[DFT-r2SCAN] HgPbO3 (11-20) (space group #148), thickness t = 8.7 Å: CBM depth below vacuum = 6.31 eV
[r2SCAN+D3(BJ)-ATM] InGa3Al2As6 (100) (space group #5), thickness t = 6.1 Å: CBM depth below vacuum = 4.77 eV
[DFT-PBEsol] ZrPbO4 (space group I41/a), (110) surface, 7.4 Å film: CBM depth below vacuum = 5.44 eV
[DFT (LDA)] Ca4PBr5 (010) (space group #12), thickness t = 8.3 Å: CBM depth below vacuum = 2.90 eV
[HSEsol] AuAlClBr3, selenium atom occupying a bromine lattice site (site 2 of 3) in a sheet, 1 out of 18 (remark: doubtful): CBM depth below vacuum = 5.79 eV
[DFT (LDA)] AgZn2BO4 (space group I-42m), (100) surface, 4.7 Å film: CBM depth below vacuum = 5.52 eV
[DFT-r2SCAN] RbNbCl6 (space group R-3), (11-20) surface, 14.1 Å film: CBM depth below vacuum = 5.34 eV
[DFT-PBEsol] Ba2MgP2 (100) (space group #36), thickness t = 4.4 Å: CBM depth below vacuum = 1.35 eV
[r2SCAN+D3(BJ)] Zr4SnSe10 (space group #12), atomically thin sheet, 2 monolayers: CBM depth below vacuum = 5.47 eV
[DFT (LDA)] Sr2AsI, (11-20) surface slab, thickness ≈ 9 Å, indices referred to the ordered cell: CBM depth below vacuum = 2.72 eV
[DFT-PBEsol] Ca4GeS5, (100) film, about 9 Å thick (on the ordered crystal's own axes), with Zn for the outermost Ca: CBM depth below vacuum = 3.33 eV
[DFT-HSE06] Y2ScIn3Se6 (010) (space group #12), thickness t = 12.0 Å: CBM depth below vacuum = 2.83 eV